A defect pair of a fluorine atom occupying an oxygen lattice site and an yttrium atom occupying a germanium lattice site in α-quartz GeO2 (charge -1, spin 1/2, about C1 symmetry, nucleus: Y with 3 O at 2.06 to 2.09 Å and 1 F at 2.16 Å, part of the defect, 3.11 Å from the atom with the most spin) was studied in DD-PBE0 on HSE06 geometries (remark: this charge is never the stable one; the isotropic part lacks core polarization), where its isotropic part of the ⁸⁹Y hyperfine tensor equals -22.6 MHz and its A_dip(⁸⁹Y) (A∥ = A_iso + 2A_dip) equals -2.86 MHz.
An O atom (neighbours Ga at 2.00 Å (which has 5 O), In at 2.08 Å (6 O), Ga at 2.14 Å (6 O), In at 2.19 Å (6 O)) in amorphous indium-gallium oxide (2:1 In:Ga) (quenched structure 2, no defects, broadening of 1 eV, energy axis shifted so the ZnO peak matches experiment) was studied in LAK with a full core hole on r2SCAN geometries (remark: not checked against measurements; a learned potential made the glass), where its absolute height of the 1st of 2 peaks in the oxygen K-edge absorption spectrum equals 1.09 Mb and its absolute height of the 2nd of 2 peaks in the oxygen K-edge absorption spectrum equals 0.62 Mb.
The A step (close-packed, with a square microfacet) on the N-ended (111) surface of TiN (space group Fm-3m) (unreconstructed, one layer high) was studied in PBEsol (remark: the same calculation in r2SCAN+rVV10 missed its lab check; the unreconstructed terrace may be unstable against steps), where its isolated-step energy per unit length (extrapolated from terrace widths of 4.3 to 12.0 Å) equals -322.2 meV/Å.
An In atom (bonded to 5 O; 2.05 Å from the defect) at an O vacancy (charge +2; the missing O was bonded to 3 In; nearest metals In at 1.9 Å, In at 2.0 Å, In at 2.2 Å, In at 3.7 Å and In at 3.9 Å) in amorphous indium-zinc oxide (5:1 In:Zn) was studied in HSE06 on r2SCAN geometries (remark: such values missed their lab check, which had only other elements; a learned potential made the glass), where its ¹¹⁵In nuclear quadrupole coupling constant (C_Q) equals -376 MHz.
the intermediate of Br2-mediated oxidation of the Al–As bond of AlCl2(H2O)–AsH2, a cluster model of AlAs, in water (3 further explicit waters, etchant at 1 mol/L, multistep oxidation; at this point: with the bond whole and no new group other than water on the metal after the oxidant has split) was studied in ωB97M-V/SMD//B3LYP-D4, where its Wiberg bond index (WBI) for the Al-As bond to the departing group equals 0.33, its intrinsic atomic orbital (IAO) charge on the Al center equals 1.13 e and its q_IAO(leaving As) equals 0.44 e.
Within r2SCAN+rVV10 + harmonic transition-state theory on rescaled r2SCAN geometries and vibrations, O migration by the interstitial mechanism in WN (space group Pm-3m) (at rest O takes a site of N and pushes that atom out, under 1 bar of O2, as if the solution stayed dilute and no compound formed) (remark: not checked against measurements; the lowest interstitial has a host atom off its site, which may take a high barrier to reach; in the undisturbed crystal it would dissolve less, bind to vacancies much more strongly and perhaps move faster; one hop wasn't confirmed by a DFT saddle, so a barrier may be higher; a lower path may have been missed; reaching this path from the most stable site may cost more; beyond the dilute limit, so only a formal value) is found to have a log10 P (permeability in atoms/m/s, T = 100 °C) of -30.9, a log10 P (permeability in atoms/m/s, T = 400 °C) of -9.2 and a log10 P (permeability in atoms/m/s, T = 800 °C) of 0.9.
The reaction O-V(NMe2)3* + H2O → O-V(NMe2)2(OH)* + HNMe2 (co-reactant's ligand exchange; following O-H* + V(NMe2)4 → O-V(NMe2)3* + HNMe2; the grafted V is bonded to one O of the surface) on α-cristobalite SiO2(101) with 4.9 Q3 silanols (single Si-OH) per nm² (lateral cell area of 1.63 nm²) was studied in RPBE//r2SCAN+rVV10 (remark: not checked against measurements; the reference surface isn't in its lowest form; the reference surface relaxed to a lower form), where its E_ads of the unreacted molecule (negative = bound) equals -0.08 eV, its net reaction energy including product desorption, from separated reactants to separated products equals -0.44 eV, its overall reaction energy at the best site found, separated reactants to separated products equals -0.78 eV, its energy of the adsorbed products relative to the separated reactants, before desorption equals -0.17 eV and its desorption energy of the gaseous product equals -0.27 eV.
Within HSE06 (partly with r2SCAN force constants) + T-matrix and Boltzmann transport, an arsenic atom occupying a zinc lattice site in TeZn (+1 charge state, 1 × 10²⁰ defects per cm³, excluding phonon scattering by free carriers) (remark: the same calculation in r2SCAN missed its lab check on dopants that give free carriers; the defect's scattering is probably a little low; from a small supercell, whose images affect the defect strongly) is found to have a 300 K lattice thermal conductivity with phonon MFPs boundary-limited to 20 nm of 2.28 W/m-K, a 300 K lattice thermal conductivity with phonon MFPs boundary-limited to 100 nm of 4.10 W/m-K and a 300 K lattice thermal conductivity with phonon MFPs boundary-limited to 1000 nm of 6.41 W/m-K.
Within rev-vdW-DF2, HI adsorbed on the Rh(111) surface precovered with 3.0 × 10^14 CH2CHCH2/cm² (lateral cell area: 1.01 nm²) (remark: this method missed its lab check on clean surfaces; an adsorbed state may be short-lived) is found to have an E_ad (negative = bound) of -0.63 eV and an adsorption energy difference from the bare surface (positive if weaker) of 0.13 eV.
Within r²SCAN, a freestanding (101) thin film (t = 2.96 nm) of Pt2Si (space group I4/mmm, No. 139) (27 atomic layers thick, terminated on each side by Pt 0.82 Å above the next Si plane before relaxation, current in the [1-1-1] direction at 300 K) (remark: not checked against measurements) is found to have a ballistic conductance per unit width at E − E_F = -0.2 eV of 17.9 G₀/nm, a ballistic conductance per unit width at E − E_F = -0.1 eV of 17.7 G₀/nm, a ballistic conductance per unit width at E − E_F = +0.1 eV of 18.2 G₀/nm and a ballistic conductance per unit width at E − E_F = +0.2 eV of 18.6 G₀/nm.
F on C's site next to Si on C's site in 4H-SiC (space group P63mc) (4H polytype, charge -1, on the C site with 4 Si at 1.89 Å, atom: C with 4 Si at 1.83 to 1.90 Å, 3.9 Å from the defect) was studied in HSE06 ΔSCF on r2SCAN geometries (remark: such values missed their lab check), where its C 1s XPS chemical shift vs. the equivalent site in the defect-free crystal equals -0.78 eV and its C 1s core-level binding energy shift relative to the average over C sites in the perfect crystal equals -0.81 eV.
The etch step HF(g) → F (on 1 W) + H (on 1 O) (HF splitting its H-F bond, starting over W and O) on WO3(001) (monoclinic phase, bare surface) (A = 1.08 nm² per surface cell) was studied in r2SCAN+rVV10 (remark: not checked against measurements; the product is barely a minimum), where its transition-state energy relative to the final state, E_TS − E_FS equals 0.02 eV.
Within optB88-vdW//rev-vdW-DF2, the reaction NiCp2* → Ni(Cp)* + (Cp)* on Ni/Si-terminated NiSi(111) precovered with 2.6 H per nm² (lateral cell area: 1.54 nm²) (remark: the same calculation in rev-vdW-DF2 missed its lab check on clean surfaces' barriers; DFT didn't follow the whole path) is found to have a forward barrier E_a,fwd, referenced to the adsorbed reactant of 1.48 eV.
Within DD-r2SCAN, gallium on the arsenic site in AsGa (spin-polarized, total moment 0 μB at charge state 0 and 1 μB at charge state -1) (remark: the spin is unsure; such values missed their lab check) is found to have a vertical emission energy for radiative electron capture at charge state 0 of 0.65 eV, a vertical absorption energy for exciting an electron from the defect at charge -1 to the conduction band of 1.09 eV, a vertical emission energy for radiative hole capture at charge state -1 of 0.26 eV and a vertical photoionization energy for hole emission from charge state 0 of 0.70 eV.
dissociation of adsorbed SiHOC(CH3)(CHC(CH3)(O)) into adsorbed SiOC(CH3)(CHC(CH3)(O)) and an adsorbed H atom on the (100) surface of Ir was studied in harmonic transition-state theory on r2SCAN+rVV10//rev-vdW-DF2 (remark: the same calculation in rev-vdW-DF2 missed its lab check on barriers; the barrier may be far too high, as the top wasn't joined to the reactant; no saddle, as the path falls straight to the products), where its log10 of the forward rate coefficient in s⁻¹ at 200 °C equals 9.8, its log10 of the forward rate coefficient in s⁻¹ at 300 °C equals 10.5, its log10 of the forward rate coefficient in s⁻¹ at 400 °C equals 11.0 and its log10(k_rev/s⁻¹) at 300 °C, per site at unit coverages equals 5.2.
A sulfur atom occupying an oxygen lattice site in beta-Ga2O3 (charge +1, spin 1/2, on the O site with 3 Ga at a mean 1.91 Å, about C1 symmetry, nucleus: Ga with 3 O at 1.80 to 1.83 Å and 1 S at 2.22 Å, 2.22 Å from the atom with the most spin) was studied in DD-PBE0 on HSE06 geometries (remark: this charge is never the stable one; the isotropic part lacks core polarization), where its gallium-69 contact hyperfine constant equals -42.1 MHz and its Ga-69 dipolar hyperfine constant A_dip (A∥ = A_iso + 2A_dip) equals -1.44 MHz.
Within r²SCAN, interstitial hydrogen near the interface between Al2O3 and Ge(001) (0.9 Å into the amorphous Al2O3 from interface 1, the upper (001) face of Ge against Al2O3, bonded to 1 O at charge +1, bonded to 1 O at charge -1) (remark: one site in one model; shallow levels aren't counted; includes a wider rearrangement of the stack; the H stays a proton, with its electrons on the stack's own atoms) is found to have a stable charge state q for E_F = E_V (Ge) of 1 e and a q(E_F = E_C), Ge of -1 e.
gaseous W(CO)3(PH3) (name: tricarbonyl(phosphine)tungsten) was studied in G0W0@ωB97X-D3(BJ)//ωB97X-D3(BJ) (remark: not checked against measurements), where its ionisation energy of occupied level 1, counted from the highest, degenerate levels grouped equals 7.5 eV, its ionisation energy of occupied level 2, counted from the highest, degenerate levels grouped equals 7.7 eV, its ionisation energy of occupied level 3, counted from the highest, degenerate levels grouped equals 11.8 eV, its ionisation energy of occupied level 4, counted from the highest, degenerate levels grouped equals 13.7 eV, its ionisation energy of occupied level 5, counted from the highest, degenerate levels grouped equals 14.1 eV and its ionisation energy of occupied level 6, counted from the highest, degenerate levels grouped equals 14.2 eV.
The reaction Bi (adatom) + Sb (top layer) → Bi (top layer) + Sb (adatom) (incorporation of an adatom) on adsorbate-free GaSb(110) (lateral cell area of 1.58 nm²) was studied in r2SCAN+rVV10 (remark: not checked against measurements), where its incorporation energy ΔE (exothermic negative) equals 0.25 eV.
Within r2SCAN+rVV10, the reaction Se-Se + H2O → Se-OH + H-Se of one molecule with one Se-Se bond in a-As2Se3 (d(Se–Se) = 2.36 Å for a single typical bond, attacked Se: 1 Se, 1 As, leaving Se: 1 Se, 1 As, 108° to the bond) (remark: this method missed its lab check on reaction energies; a learned potential made the glass) is found to have a ΔE_rxn (vs. free molecule + empty glass, negative = favourable) of 1.19 eV.
Within harmonic transition-state theory on RPBE//rev-vdW-DF2, the reaction Hf(N(CH3)2)(NH3)(Cp)* → Hf(NH3)(Cp)* + N(CH3)2* on Hf/N-terminated HfN(100) is found to have a log10 of the forward rate coefficient in s⁻¹ at 200 °C of 4.7, a log10 of the forward rate coefficient in s⁻¹ at 300 °C of 6.4, a log10 of the forward rate coefficient in s⁻¹ at 400 °C of 7.6 and a log10(k_rev/s⁻¹) at 300 °C, per site at unit coverages of 3.7.
Within rev-vdW-DF2, an adsorbed Re monomer on clean θ-TaN(0001) (Ta-terminated) (remark: the same calculation in r2SCAN+rVV10 missed its lab check on metal adatoms) is found to have an adatom adsorption energy, E_ads = E(slab+atom) − E(slab) − E(atom) of -7.132 eV.
HCO adsorbed on Ru(10-15) precovered with 1.2 dmbd per nm² (1.69 nm² cell, dmbd: 2,3-dimethylbutadiene) was studied in optB88-vdW//rev-vdW-DF2 (remark: the same calculation in rev-vdW-DF2 missed its lab check on clean surfaces; the clean surface's cell may differ in width), where its adsorption energy difference from the bare surface (positive if weaker) equals -0.07 eV.
Within DD-PBE0 on r2SCAN geometries, aluminum interstitial in amorphous As2Se3 (in charge state +1, mean value across supercells) (remark: the same calculation in r2SCAN missed its lab check; a learned potential made the glass; the guest binds to a flaw of the glass in some cells) is found to have a migration barrier over 10 Å from the lowest-energy site of 1.76 eV.